[r2SCAN+rVV10] Sb2AsTe in R-3m: bulk resistivity times mean free path along the axis where the product is largest = 7.23 ×10⁻¹⁶ Ω m²
[r²SCAN] Ga3Pd4Y2 in Cmce: 4d orbital population per Y atom (occupied states) = 1.9, occupied Y 4d band center relative to the Fermi level = -2.69 eV, 4d orbital population per Pd atom (occupied states) = 9.3, occupied Pd 4d band center relative to the Fermi level = -3.60 eV, 4s orbital population per Ga atom (occupied states) = 1.1, occupied Ga 4s band center relative to the Fermi level = -6.98 eV